DFT results

[DFT (r2SCAN)] ZrPdCuZn (F-43m): small-sphere absorption in water over the 400–700 nm range = 17 μm²/μm³, small-sphere absorption in water over the 700–1350 nm range = 8.3 μm²/μm³
[DFT (r2SCAN)] Zr5Pd4Zn (P4/mmm): small-sphere absorption in water over the 400–700 nm range = 26 μm²/μm³, small-sphere absorption in water over the 700–1350 nm range = 4.8 μm²/μm³
[DFT (r2SCAN)] Sr2Rh3Sn4 (Fmmm): small-sphere absorption in water over the 400–700 nm range = 18 μm²/μm³, small-sphere absorption in water over the 700–1350 nm range = 5.7 μm²/μm³
[DFT (r2SCAN)] CaPd3In2 (P63/mmc): small-sphere absorption in water over the 400–700 nm range = 31 μm²/μm³, small-sphere absorption in water over the 700–1350 nm range = 4.4 μm²/μm³